Computed values

## Na2Li2CaP2 (R-3m)
PET-MAD-S 1.6 (machine-learned potential) results
GH: 31.79 GPa
polycrystalline Young's modulus (Hill): 74.50 GPa
c11: 95.08 GPa
c12: 19.29 GPa
c13: 17.36 GPa
c33: 54.18 GPa

## Ca1 Cu2 In1 S4 (I-42m)
PET-MAD-S 1.6 (machine-learned potential) results
GH: 16.27 GPa
polycrystalline Young's modulus (Hill): 44.65 GPa
c11: 136.4 GPa
c12: 59.36 GPa
c13: 50.44 GPa
c33: 46.08 GPa

## B6 V2 Zr1 (P6/mmm)
PET-OMAD-S (machine-learned potential) results
GH: 217.1 GPa
polycrystalline Young's modulus (Hill): 500.2 GPa
c11: 578.7 GPa
c12: 79.01 GPa
c13: 115.7 GPa
c33: 398.2 GPa

## Cu1 Pd1 (P-6m2)
PET-OMAD-S (machine-learned potential) results
GH: 60.50 GPa
polycrystalline Young's modulus (Hill): 162.7 GPa
c11: 262.8 GPa
c12: 141.4 GPa
c13: 116.7 GPa
c33: 294.5 GPa

## Be2 P1 Sb3 Si2 (C2)
PET-OMat-S (machine-learned potential) results
GH: 43.63 GPa
polycrystalline Young's modulus (Hill): 107.0 GPa
Poisson's ratio (Hill): 0.227
aggregate compressional wave velocity VP: 5.358 km s⁻¹
transverse sound velocity vt of the polycrystalline aggregate: 3.185 km s⁻¹
Debye temperature ΘD from the average sound velocity: 370.8 K

## Cs1 La1 Se1 Te1 (R3m)
PET-MAD-S 1.6 (machine-learned potential) results
GH: 16.39 GPa
polycrystalline Young's modulus (Hill): 41.24 GPa
c11: 51.06 GPa
c12: 17.96 GPa
c13: 16.57 GPa
c33: 51.30 GPa

## Ga1 Rh2 Zr1 (I4/mmm)
PET-OMat-S (machine-learned potential) results
GH: 65.55 GPa
polycrystalline Young's modulus (Hill): 175.2 GPa
c11: 234.5 GPa
c12: 150.0 GPa
c13: 150.6 GPa
c33: 238.3 GPa

## As3 Mg1 P1 (Pc)
GGA-PBEsol results
GH: 28.17 GPa
polycrystalline Young's modulus (Hill): 71.30 GPa
frequency of the highest optical mode at Γ in the computed cell: 372.9 cm^-1
excess enthalpy over a mechanical mixture of P21/c MgP4 and P21/c MgAs4: 19.80 meV per atom
Poisson's ratio (Hill): 0.266
aggregate compressional wave velocity VP: 4.577 km s⁻¹

## CdLa3O (Pm-3m)
SevenNet-l3i5 (machine-learned potential) results
GH: 18.04 GPa
polycrystalline Young's modulus (Hill): 49.14 GPa
c11: 86.50 GPa
c12: 45.54 GPa
c44: 16.58 GPa
Poisson's ratio (Hill): 0.362

## Cu1 Pt2 Y2 (Immm)
GGA-PBEsol results
GH: 35.94 GPa
polycrystalline Young's modulus (Hill): 98.54 GPa
polarization-averaged intraband plasma energy: 3.474 eV
product of resistivity and electron mean free path, averaged over directions: 19.65 10⁻¹⁶ Ω m²
Poisson's ratio (Hill): 0.371
aggregate compressional wave velocity VP: 4.041 km s⁻¹

## Hg4ZnS2Se3 (Imm2)
Stillinger-Weber (force field) results
GH: 22.37 GPa
polycrystalline Young's modulus (Hill): 59.81 GPa
Poisson's ratio (Hill): 0.337
aggregate compressional wave velocity VP: 3.476 km s⁻¹
transverse sound velocity vt of the polycrystalline aggregate: 1.723 km s⁻¹
Debye temperature ΘD from the average sound velocity: 194.9 K

## Ni2 Zn3 Zr1 (P6/mmm)
PET-OMat-S (machine-learned potential) results
GH: 64.87 GPa
polycrystalline Young's modulus (Hill): 167.4 GPa
c11: 215.2 GPa
c12: 93.22 GPa
c13: 83.68 GPa
c33: 243.8 GPa

## CaCuRuSi2 (I-4m2)
MACE-MPA-0 (machine-learned potential) results
GH: 50.27 GPa
polycrystalline Young's modulus (Hill): 130.4 GPa
c11: 157.4 GPa
c12: 61.57 GPa
c13: 90.29 GPa
c33: 177.1 GPa

## Hg3 S2 Te2 Zn1 (Pmm2)
Stillinger-Weber (force field) results
GH: 18.06 GPa
polycrystalline Young's modulus (Hill): 49.05 GPa
Poisson's ratio (Hill): 0.358
aggregate compressional wave velocity VP: 3.324 km s⁻¹
transverse sound velocity vt of the polycrystalline aggregate: 1.562 km s⁻¹
Debye temperature ΘD from the average sound velocity: 173.1 K

## Hf1 N4 Ti2 Zr1 (Pmmm)
PET-MAD-S 1.6 (machine-learned potential) results
GH: 142.3 GPa
polycrystalline Young's modulus (Hill): 356.1 GPa
Poisson's ratio (Hill): 0.251
aggregate compressional wave velocity VP: 7.292 km s⁻¹
transverse sound velocity vt of the polycrystalline aggregate: 4.203 km s⁻¹
Debye temperature ΘD from the average sound velocity: 627.4 K

## Nb3 Ni2 Pd1 Ti6 (Cmmm)
MACE-MPA-0 (machine-learned potential) results
GH: 26.85 GPa
polycrystalline Young's modulus (Hill): 75.61 GPa
frequency of the highest optical mode at Γ in the computed cell: 238.9 cm^-1
excess enthalpy over a mechanical mixture of P4/mmm Ti2NbPd and P4/mmm Ti2NbNi: 6.679 meV per atom
Poisson's ratio (Hill): 0.408
aggregate compressional wave velocity VP: 5.025 km s⁻¹